Simulation summary

Task: estimate the PBE result for Al3GaAs4 in P-43m.
Answer: frequency of the highest optical mode at Γ in the computed cell 364.0 cm^-1 and enthalpy of mixing ΔH_mix from the F-43m end members GaAs and AlAs 2.032 meV atom⁻¹